DFT results

formula & symmetry & system & theory & remark & result \\
\hline
V3C4 & Immm, No. 71 & - & HSE06 & - & calculated VBM–CBM gap 0.00 eV \\
Ag2CaSe2 & P-3m1, No. 164 & - & LDA & - & calculated smallest direct gap 0.340 eV \\
InNaTe2 & P-3m1, No. 164 & - & PBEsol+D3(BJ)+SOC & - & calculated smallest direct gap 0.452 eV \\
In5N2AsSb2 & Cm & - & PET-MAD-S 1.6 (machine-learned potential) & - & formation enthalpy -0.04 eV per atom \\
Cd2Mg2Cs4As3P & Fmm2, No. 42 & - & HSE06 & - & formation enthalpy -0.61 eV per atom \\
AgRbCs2F4 & Immm, No. 71 & - & TPSS & doubtful: it includes the strain energy of another functional's geometry & energy relative to the composition-weighted average of Cs3AgF4 and Rb3AgF4 in their Immm forms 15.27 meV atom⁻¹ \\
MnFr2Cl6 & Fm-3m, No. 225 & - & PBEsol & - & formation enthalpy -1.50 eV per atom \\
CdZn5S4Se2 & P3m1 & at 2 GPa & PBEsol & - & minimum optical phonon frequency ω_min at the Γ point (imaginary modes negative) 29.54 cm^-1; orientationally averaged electronic relative permittivity ε_r,∞ 6.564; directionally averaged long-wavelength refractive index 2.562; signed birefringence (n_ε − n_ω) 0.012 \\
ZnLiKTe2 & P3m1, No. 156 & - & HSE06 & - & calculated VBM–CBM gap 1.68 eV \\
HfBaN2 & I-42d, No. 122 & - & r²SCAN & - & orientationally averaged effective hole mass (harmonic average) 0.806 mₑ; highest zone-center phonon frequency of the computed cell 817.9 cm^-1 \\
Al3GaInAs5 & Imm2, No. 44 & - & DD-r2SCANH & - & calculated smallest direct gap 2.008 eV \\
NbTiSiGe & Pmm2, No. 25 & - & HSE03 & doubtful & average volume per atom 15.7 Å^3/atom \\